| Crystal | Space group | Method | Remark | Result |
|---|---|---|---|---|
| ScPdSi | P-62m | LDA | doubtful: it includes the strain energy of another functional's geometry | formation energy -1.04 eV per atom |
| Sr<sub>2</sub>Rh | Fm-3m | LDA | - | volume 28.5 Å³ per atom |
| Cd<sub>3</sub>Mn<sub>3</sub>Se<sub>4</sub>Te<sub>2</sub> | P3m1 | LDA | not the ground state | magnetic moment 1.23 μB per atom |
| LaPd<sub>4</sub>Al<sub>3</sub> | R-3m | HSE06 | - | bulk modulus 111 GPa |